First-principles data

When the reaction Ru(PhEt)* + H2 → Ru(PhEt)(H2) (which leaves the surface, with the co-reactant's H-H bond parted) on amorphous Si3N4 with 4.3 NH2 and 4.3 NH per nm², carrying the product of Ru(PhEt)(Et-chd) → Ru(PhEt)* + Et-chd (1.16 nm² cell) is calculated with optB88-vdW//r2SCAN+rVV10 (remark: not checked against measurements; a higher saddle may lie on the way; a lower path may exist; a spin crossing wasn't calculated; includes a rearrangement of the surface; its edge-sharing tetrahedra may be unusually reactive; its electronic state is in doubt; one patch of a glass that a learned potential made; the precursor's own reaction is doubtful; the reference surface relaxed to a lower form; the slab has a lower form; the surface rearranged as it relaxed), the activation energy from the adsorbed state is 0.37 eV. We ran HSE06-D3(BJ)//r2SCAN+rVV10 on the reaction Ge-H* + SiCl4 → Ge-SiCl3* + HCl on Si0.5Ge0.5(100)-(2×1) slab with one H adsorbed on each atom of the surface dimers (1.22 nm² cell) (remark: r2SCAN+rVV10 missed its lab check on barriers; one random arrangement of the alloy; other bonds change too) and found that its activation energy from the adsorbed state is 1.87 eV and its transition-state energy relative to the separated reactants is 1.39 eV. We ran optB88-vdW//r2SCAN+rVV10 on the reaction [C5H7O2]* + MoF6 → F* + [C5H7O2]MoF5* at a full inhibitor layer of acetylacetone (enol) (bound by Hacac → C5H7O2* + ½ H2; 3.3 per nm²) on clean Mo(110) (1.54 nm² cell) (remark: not checked against measurements; the adsorbed precursor is ionized, so this holds only at about one per cell) and found that its activation energy from the adsorbed state is 2.86 eV. When the reaction C2H5O* → C2H4O + H* at a full inhibitor layer of ethanol (bound by EtOH → C2H5O* + ½ H2; 6.7 per nm²) on clean TiN(100) (1.78 nm² cell) is calculated with optB88-vdW//r2SCAN+rVV10 (remark: r2SCAN+rVV10 missed its lab check on layers' densities and losses; a structure isn't fully relaxed; an approximate top, which may be no true saddle; the reference surface relaxed to a lower form; the saddle may be that of another motion), the activation energy (E_act) is 2.85 eV.